Crystal  Space group  Case  Functional  Remark  Result
orthorhombic nickel germanide  Pnma  -  PBEsol  -  net spin moment 0.00 Bohr magnetons per atom
Hg2Cd2ZnSe5  I-4m2  Cu interstitial (Cu_i)  a hydrogen-like model (on r2SCAN+rVV10's band mass)  a hydrogen-like estimate  donor level below the CBM 0.00 eV; deepest defect energy level (above the VBM or below the CBM, whichever is closer) 0.00 eV
Ti3B2(301) surface  P4/mbm  -  r²SCAN  -  surface energy per unit area 2.65 J/m²
Ga7Rh8TiF48  R-3  -  r2SCAN0  -  formation energy from the elements -2.58 eV/atom
ZnBeSi2N4  Pc  -  r2SCAN+rVV10  -  G-modulus 151 GPa; modulus of elasticity 369 GPa
Pt3In2(10-11) surface  P63/mmc  -  r²SCAN  -  surface energy per unit area 1.27 J/m²
hafnium tritelluride (HfTe3)  P21/m  (10-3) face  r2SCAN+D4  -  surface energy per unit area 0.24 J/m²
Pd2Sn  Pnma  -  r²SCAN  -  average volume per atom 16.8 Å^3/atom